Simulation summary

compound, symmetry, system, method, remark, net moment [μB/atom]
Sr₃NiO₄, "R3̄c, no. 167", on the lattice of Ba3NiO4, GAM, -, 0.25
Co₂Cu₂Ni, "P1, no. 1", -, r2SCAN, -, 0.88
CuZn₂P₂O₈, "P1̄, no. 2", -, HSE06, -, 0.08
NiPt₂Cu₃, "Pmmm, no. 47", -, HSEsol, -, 0.25
Ta₄TiNbFe₂, "P4/mmm, no. 123", -, HSE06, -, 0.13
Ni₂Cu, "P3̄m1, no. 164", -1.5% biaxial strain in the (0001) plane, PBEsol+SOC, -, 0.29
Ru3Co2, I4/mmm, +2.4% uniaxial strain along [001], LDA, doubtful, 0.36
Na₂RuBr₆, "R3̄, no. 148", on the lattice of Ag2RuBr6, optPBE-vdW, -, 0.22